Calculated properties

PBE run on hexagonal Ge [P63/mcm, #193] finished: mass density = 6.24 g/cm³, ΔE vs. competing phases = 239 meV per atom, atomisation energy per atom = 3.49 eV per atom, DOS(EF) = 0.31 per eV per atom; vs expt.: Ge (cubic, Fd-3m): density = 5.323 g/cm³ (298 K); Ge (diamond structure, Fd-3m): cohesive energy = 372 kJ/mol, or 3.86 eV per atom